First-principles data

With r2SCAN+SOC, we obtain for BaSr₂Mg₂As₄ (C2/m, monoclinic) an atomic volume of 27.7 A^3/atom. Calculations on Lu₂TiO₅ (C2/c, monoclinic) with DFT (PBEsol) yield an atomic volume of 12.4 A^3/atom.